| Formula | Case | Method | Remark | Quadrupole coupling C_Q of ¹⁷O [MHz] |
|---|---|---|---|---|
| low-density non-crystalline InGaZnO4 (mass density 5.53 g/cm³) | O atom (bonded to 1 In, 1 Ga and 1 Zn; 2.80 Å from the defect) at interstitial H (charge -1; as H on metal; nearest metals In at 1.9 Å, In at 2.0 Å, Zn at 2.2 Å, Ga at 3.2 Å and Zn at 3.3 Å) | LAK on r²SCAN geometries | such values missed their lab check; a learned potential made the glass; usually not the lowest form at this charge | 3.93 |